monoclinic Au3Ga2Te4 (C2/c) / r²SCAN+rVV10 / volume per atom: 29.0 A^3/atom
rhombohedral Ba12Sr6Ca (R-3) / DFT-r2SCAN / avg. Bader vol. (Ba): 61.9 Å3 / avg. Bader vol. (Sr): 67.8 Å3 / avg. Bader vol. (Ca): 71.7 Å3
V25O32 (P1) / DFT-HSE06 / computed min. direct gap: 1.19 eV
Pd6CuSb (P4/mmm) / DFT-r2SCAN / nearest-neighbour Pd–Cu distance: 2.71 Å / nearest-neighbour Pd–Pd distance: 2.71 Å / nearest-neighbour Pd–Sb distance: 2.79 Å
hexagonal UCo3B2 (P6/mmm) / DFT-r2SCAN / saturation magnetic polarisation Js: 0.30 T / spin polarization at the Fermi level: 17 %
tetragonal LaNi2SnSb (P4/nmm) / DFT-r2SCAN / n(La 5d) per atom summed over filled states: 2.3 / centre of gravity of the occupied La 5d states with respect to the Fermi energy: -2.53 eV / n(La 4f) per atom summed over filled states: 0.2 / centre of gravity of the occupied La 4f states with respect to the Fermi energy: -1.63 eV / n(Ni 3d) per atom summed over filled states: 8.9 / centre of gravity of the occupied Ni 3d states with respect to the Fermi energy: -1.80 eV
monoclinic FeZr4S8 (C2/m) / DFT-r2SCAN / D(EF): 0.34 per eV per atom
trigonal Ta2NbTe2Se4 (P3m1) / r²SCAN+rVV10 / average Bader charge of Ta: 1.66 e / average Bader charge of Nb: 1.14 e / average Bader charge of Te: -0.55 e / average Bader charge of Se: -0.84 e
monoclinic AgMnTe2 (P2_1/m) / r²SCAN+rVV10 / shear modulus μ: 13.5 GPa / Young's modulus: 36.4 GPa / Poisson ratio: 0.35 / calculated density: 6.67 g cm⁻³ / bulk modulus under hydrostatic loading: 38.2 GPa / A^U: 1.2
ScSi4B18C (C2/m) / DFT-HSE06 / computed energy gap: 1.64 eV
orthorhombic InAlO3 (Pnma) / DFT-r2SCAN / B/G ratio: 1.86 / speed of sound (longitudinal): 7.66 km/s / vt: 4.28 km/s / mean sound velocity vm: 4.77 km/s / Debye temperature θD: 663 K / κL,min: 2.0 W/(m·K)
Ce3InS6 (P21212) / DFT-r2SCAN / width of the fully spin-polarized energy window below the VBM: 0.24 eV / spin splitting between the conduction band edges: 0.05 eV
cubic CuCoMn4S8 (F-43m) / DFT-r2SCAN / volume per atom: 17.3 A^3/atom
tetragonal MgZrMn2Ge2 (P4mm) / DFT-r2SCAN / nearest-neighbour Mn–Ge distance: 2.58 Å / nearest-neighbour Mg–Ge distance: 2.76 Å / nearest-neighbour Zr–Ge distance: 2.78 Å
orthorhombic NbVO5 (Pnma) / DFT-r2SCAN / shear modulus μ: 43.1 GPa / Young's modulus: 115 GPa / Poisson ratio: 0.33 / calculated density: 3.22 g cm⁻³ / bulk modulus under hydrostatic loading: 114 GPa / A^U: 0.30
NaPb2GaBr6 (R3) / r²SCAN shifted to the HSE06 gap+SOC / refractive index n (λ → ∞): 2.17 / high-frequency dielectric constant ε∞: 4.72 / optical constant n at 589 nm: 2.35 / long-wavelength birefringence: 0.010 / 589 nm birefringence: 0.012 / absorption threshold for vertical transitions at α = 1 μm⁻¹: 2.45 eV
cubic SrPd4Sb12 (Im-3) / r²SCAN+rVV10 / stiffness coefficient c11: 130 GPa / stiffness coefficient c12: 54.9 GPa / stiffness coefficient c44: 16.8 GPa
rhombohedral LiPb2IrO6 (R3) / DFT-r2SCAN / volume per atom: 12.6 A^3/atom
trigonal CsNbMoO6 (P3) / r²SCAN shifted to the HSE06 gap / absorption threshold for vertical transitions at α = 1 μm⁻¹: 4.66 eV / computed E_onset − Eg: 0.16 eV / absorption threshold for vertical transitions at α = 10 μm⁻¹: 4.74 eV / absorption coefficient at 589 nm from direct transitions: 0.00 per μm / theoretical maximum power conversion efficiency of a 0.5 μm thick solar cell from direct absorption: 0.0 %
monoclinic Ba6OSe3S2 (C2/m) / r²SCAN+rVV10 / average Bader charge of Ba: 1.44 e / average Bader charge of O: -1.50 e / average Bader charge of Se: -1.42 e / average Bader charge of S: -1.45 e
orthorhombic EuAlF5 (Immm) / DFT-r2SCAN / electron effective mass: 0.56 mₑ
monoclinic Sr2BiScO6 (P2_1/c) / r²SCAN shifted to the HSE06 gap / absorption threshold for vertical transitions at α = 1 μm⁻¹: 4.03 eV / computed E_onset − Eg: 0.32 eV / absorption threshold for vertical transitions at α = 10 μm⁻¹: 4.36 eV / absorption coefficient at 589 nm from direct transitions: 0.00 per μm / theoretical maximum power conversion efficiency of a 0.5 μm thick solar cell from direct absorption: 0.1 %
monoclinic MgIn2Ga3 (C2/c) / DFT-r2SCAN / n(Ga 4p) per atom summed over filled states: 2.0 / centre of gravity of the occupied Ga 4p states with respect to the Fermi energy: -3.58 eV
monoclinic MnCmOTe2 (C2/m) / DFT-r2SCAN / n(Mn 3d) per atom summed over filled states: 5.4 / centre of gravity of the occupied Mn 3d states with respect to the Fermi energy: -3.37 eV / Cm 6d electron count per atom (filled states): 1.6 / centroid of the occupied Cm 6d PDOS (EF = 0): -4.30 eV / Cm 5f electron count per atom (filled states): 7.1 / centroid of the occupied Cm 5f PDOS (EF = 0): -3.14 eV